DFT results

Calculations on tetragonal Ni4ZrHf2Sb4 (I-42m) with MACE-MPA-0 (machine-learned potential) yield a bulk modulus of 118 GPa.